Simulation summary

Calculations on monoclinic NiPt2Ge3 (#12) with r2SCAN meta-GGA yield a 4p orbital population per Ge atom (occupied states) of 2.7 and a band center ε_4p − E_F of occupied Ge states of -4.15 eV. With r2SCAN meta-GGA, we obtain for Zr6CuIn2 (P-62m) a 4d orbital population per Zr atom (occupied states) of 3.0, a band center ε_4d − E_F of occupied Zr states of -1.29 eV, a 3d orbital population per Cu atom (occupied states) of 9.5, a band center ε_3d − E_F of occupied Cu states of -3.87 eV, a 5s orbital population per In atom (occupied states) of 1.2 and a band center ε_5s − E_F of occupied In states of -5.81 eV. With r²SCAN+rVV10, we obtain for monoclinic C6H7BrN2O3Pb (#14) a 6s orbital population per Pb atom (occupied states) of 2.0, a VBM-referenced center of mass of the occupied Pb 6s partial DOS of -5.67 eV, a 6p orbital population per Pb atom (occupied states) of 1.0, a VBM-referenced center of mass of the occupied Pb 6p partial DOS of -3.11 eV, a 2p orbital population per C atom (occupied states) of 2.4 and a VBM-referenced center of mass of the occupied C 2p partial DOS of -5.64 eV. Calculations on orthorhombic AgNiPdO4 (#74) with r²SCAN+U yield a 2p orbital population per O atom (occupied states) of 4.9 and a band center ε_2p − E_F of occupied O states of -4.03 eV. Calculations on monoclinic ZnAl2VO6 (#15) with r²SCAN+U yield a 3d orbital population per Zn atom (occupied states) of 9.9, a VBM-referenced center of mass of the occupied Zn 3d partial DOS of -5.54 eV, a 3p orbital population per Al atom (occupied states) of 0.7, a VBM-referenced center of mass of the occupied Al 3p partial DOS of -5.03 eV, a 3d orbital population per V atom (occupied states) of 2.9 and a VBM-referenced center of mass of the occupied V 3d partial DOS of -3.67 eV. With r²SCAN+rVV10, we obtain for tetragonal CaNbRh (#129) a 4d orbital population per Nb atom (occupied states) of 4.1, a band center ε_4d − E_F of occupied Nb states of -2.75 eV, a 4d orbital population per Rh atom (occupied states) of 8.4 and a band center ε_4d − E_F of occupied Rh states of -3.04 eV. With r²SCAN+U, we obtain for monoclinic Na2Co(AsO4)(CO3) (#11) a 3d orbital population per Co atom (occupied states) of 7.1, a VBM-referenced center of mass of the occupied Co 3d partial DOS of -1.75 eV, a 2p orbital population per C atom (occupied states) of 1.4, a VBM-referenced center of mass of the occupied C 2p partial DOS of -5.91 eV, a 4s orbital population per As atom (occupied states) of 0.5 and a VBM-referenced center of mass of the occupied As 4s partial DOS of -8.61 eV. With r²SCAN+rVV10, we obtain for orthorhombic Ca5Ge2As2 (#64) a 4s orbital population per Ge atom (occupied states) of 1.6, a VBM-referenced center of mass of the occupied Ge 4s partial DOS of -8.04 eV, a 4p orbital population per Ge atom (occupied states) of 3.6, a VBM-referenced center of mass of the occupied Ge 4p partial DOS of -1.87 eV, a 4s orbital population per As atom (occupied states) of 1.8 and a VBM-referenced center of mass of the occupied As 4s partial DOS of -9.75 eV. With r²SCAN+U, we obtain for monoclinic NaMnBO3 (#15) a 3d orbital population per Mn atom (occupied states) of 5.2, a VBM-referenced center of mass of the occupied Mn 3d partial DOS of -2.23 eV, a 2p orbital population per B atom (occupied states) of 1.1, a VBM-referenced center of mass of the occupied B 2p partial DOS of -5.46 eV, a 2p orbital population per O atom (occupied states) of 5.1 and a VBM-referenced center of mass of the occupied O 2p partial DOS of -3.74 eV. With r²SCAN+U, we obtain for monoclinic Ba2VF6 (#14) a 5p orbital population per Ba atom (occupied states) of 5.9, a VBM-referenced center of mass of the occupied Ba 5p partial DOS of -13.11 eV, a 3d orbital population per V atom (occupied states) of 3.4, a VBM-referenced center of mass of the occupied V 3d partial DOS of -0.93 eV, a 2p orbital population per F atom (occupied states) of 5.7 and a VBM-referenced center of mass of the occupied F 2p partial DOS of -5.77 eV. Calculations on RaMnF5 (P212121) with r²SCAN+U yield a 3d orbital population per Mn atom (occupied states) of 4.8, a VBM-referenced center of mass of the occupied Mn 3d partial DOS of -3.77 eV, a 2p orbital population per F atom (occupied states) of 5.7 and a VBM-referenced center of mass of the occupied F 2p partial DOS of -3.69 eV. Calculations on Ag3OsI2Br6 (C2/m) with r²SCAN+rVV10 yield a 4p orbital population per Br atom (occupied states) of 5.3 and a band center ε_4p − E_F of occupied Br states of -3.13 eV. With r2SCAN meta-GGA, we obtain for NaScP2S6 (Fdd2) a 3d orbital population per Sc atom (occupied states) of 1.6, a 3p orbital population per P atom (occupied states) of 2.9, a 3p orbital population per S atom (occupied states) of 4.6 and a VBM-referenced center of mass of the occupied S 3p partial DOS of -1.90 eV. Calculations on monoclinic Mg13Co (#12) with r2SCAN meta-GGA yield a 3d orbital population per Co atom (occupied states) of 8.2 and a band center ε_3d − E_F of occupied Co states of -1.54 eV. Calculations on triclinic RbKSnSe2S (#2) with r²SCAN+rVV10 yield a 5p orbital population per Sn atom (occupied states) of 2.1, a 4p orbital population per Se atom (occupied states) of 4.8, a VBM-referenced center of mass of the occupied Se 4p partial DOS of -1.38 eV, a 3p orbital population per S atom (occupied states) of 5.0 and a VBM-referenced center of mass of the occupied S 3p partial DOS of -1.22 eV. Calculations on orthorhombic Y3Co3Ru (#63) with r2SCAN meta-GGA yield a 4d orbital population per Y atom (occupied states) of 2.1, a band center ε_4d − E_F of occupied Y states of -2.01 eV, a 3d orbital population per Co atom (occupied states) of 7.8, a band center ε_3d − E_F of occupied Co states of -2.28 eV, a 4d orbital population per Ru atom (occupied states) of 7.5 and a band center ε_4d − E_F of occupied Ru states of -2.27 eV. With r2SCAN meta-GGA, we obtain for orthorhombic Sc3RhIn2GaGe2 (#38) a 4s orbital population per Ge atom (occupied states) of 1.3, a band center ε_4s − E_F of occupied Ge states of -9.39 eV, a 4p orbital population per Ge atom (occupied states) of 3.2 and a band center ε_4p − E_F of occupied Ge states of -3.44 eV. Calculations on monoclinic K2MgPuS4 (#10) with r2SCAN meta-GGA yield a 3p orbital population per K atom (occupied states) of 6.0, a VBM-referenced center of mass of the occupied K 3p partial DOS of -13.35 eV, a 6d orbital population per Pu atom (occupied states) of 2.4, a 5f orbital population per Pu atom (occupied states) of 5.0, a VBM-referenced center of mass of the occupied Pu 5f partial DOS of -1.28 eV and a 3p orbital population per S atom (occupied states) of 4.9. With r²SCAN+rVV10, we obtain for rhombohedral Tl3U3NpS8 (#166) a 6d orbital population per Np atom (occupied states) of 2.0, a 5f orbital population per Np atom (occupied states) of 4.1, a band center ε_5f − E_F of occupied Np states of -1.17 eV, a 3p orbital population per S atom (occupied states) of 4.5 and a band center ε_3p − E_F of occupied S states of -3.78 eV. With r2SCAN meta-GGA, we obtain for orthorhombic LaMnGa4 (#63) a 4s orbital population per Ga atom (occupied states) of 1.2, a band center ε_4s − E_F of occupied Ga states of -6.09 eV, a 4p orbital population per Ga atom (occupied states) of 2.0 and a band center ε_4p − E_F of occupied Ga states of -3.06 eV. Calculations on hexagonal La6PdGa2 (#189) with r2SCAN meta-GGA yield a 4s orbital population per Ga atom (occupied states) of 1.2, a band center ε_4s − E_F of occupied Ga states of -5.76 eV, a 4p orbital population per Ga atom (occupied states) of 2.1 and a band center ε_4p − E_F of occupied Ga states of -1.20 eV. With r2SCAN meta-GGA, we obtain for YbRu4B4 (I41/acd) a 5d orbital population per Yb atom (occupied states) of 1.9, a band center ε_5d − E_F of occupied Yb states of -3.94 eV, a 4f orbital population per Yb atom (occupied states) of 13.4, a band center ε_4f − E_F of occupied Yb states of -1.09 eV, a 4d orbital population per Ru atom (occupied states) of 7.2 and a band center ε_4d − E_F of occupied Ru states of -2.89 eV. Calculations on monoclinic Ca4Si2O7F2 (#14) with r2SCAN meta-GGA yield a 3p orbital population per Si atom (occupied states) of 0.9, a VBM-referenced center of mass of the occupied Si 3p partial DOS of -3.36 eV, a 2p orbital population per O atom (occupied states) of 5.3, a VBM-referenced center of mass of the occupied O 2p partial DOS of -1.88 eV, a 2p orbital population per F atom (occupied states) of 5.8 and a VBM-referenced center of mass of the occupied F 2p partial DOS of -3.52 eV. With r2SCAN meta-GGA, we obtain for triclinic La3SbO7 (#2) a 5d orbital population per La atom (occupied states) of 1.1, a VBM-referenced center of mass of the occupied La 5d partial DOS of -1.91 eV, a 4f orbital population per La atom (occupied states) of 0.2, a VBM-referenced center of mass of the occupied La 4f partial DOS of -0.97 eV, a 5s orbital population per Sb atom (occupied states) of 0.7 and a VBM-referenced center of mass of the occupied Sb 5s partial DOS of -7.35 eV. With r2SCAN meta-GGA, we obtain for triclinic ZnGa3ON3 (#1) a 3d orbital population per Zn atom (occupied states) of 9.9, a VBM-referenced center of mass of the occupied Zn 3d partial DOS of -5.96 eV, a 4s orbital population per Ga atom (occupied states) of 0.7, a VBM-referenced center of mass of the occupied Ga 4s partial DOS of -7.57 eV, a 4p orbital population per Ga atom (occupied states) of 0.9 and a VBM-referenced center of mass of the occupied Ga 4p partial DOS of -4.57 eV. With r2SCAN meta-GGA, we obtain for trigonal BiHfIrO6 (#163) a 6s orbital population per Bi atom (occupied states) of 1.8, a band center ε_6s − E_F of occupied Bi states of -9.03 eV, a 6p orbital population per Bi atom (occupied states) of 1.2, a band center ε_6p − E_F of occupied Bi states of -5.05 eV, a 5d orbital population per Hf atom (occupied states) of 1.7 and a band center ε_5d − E_F of occupied Hf states of -4.76 eV. With r2SCAN meta-GGA, we obtain for monoclinic BiMoO4F (#14) a 2p orbital population per O atom (occupied states) of 4.8, a VBM-referenced center of mass of the occupied O 2p partial DOS of -2.44 eV, a 2p orbital population per F atom (occupied states) of 5.6 and a VBM-referenced center of mass of the occupied F 2p partial DOS of -2.91 eV. With r2SCAN meta-GGA, we obtain for tetragonal Ca2Pt4Zn3Ge (#115) a 4p orbital population per Ge atom (occupied states) of 3.2 and a band center ε_4p − E_F of occupied Ge states of -3.96 eV. With r2SCAN meta-GGA, we obtain for CsK2ReO4 (I-4) a 2p orbital population per O atom (occupied states) of 4.9 and a VBM-referenced center of mass of the occupied O 2p partial DOS of -3.26 eV. Calculations on tetragonal Ba5Sn2As (#140) with r2SCAN meta-GGA yield a 4s orbital population per As atom (occupied states) of 1.9, a band center ε_4s − E_F of occupied As states of -9.95 eV, a 4p orbital population per As atom (occupied states) of 4.9 and a band center ε_4p − E_F of occupied As states of -1.94 eV. Calculations on orthorhombic SrAg2GaSn (#44) with r2SCAN meta-GGA yield a 5s orbital population per Sn atom (occupied states) of 1.5, a band center ε_5s − E_F of occupied Sn states of -7.47 eV, a 5p orbital population per Sn atom (occupied states) of 3.1 and a band center ε_5p − E_F of occupied Sn states of -2.85 eV. With r2SCAN meta-GGA, we obtain for trigonal Ba3YIr2O9 (#164) a 2p orbital population per O atom (occupied states) of 5.0 and a band center ε_2p − E_F of occupied O states of -3.86 eV.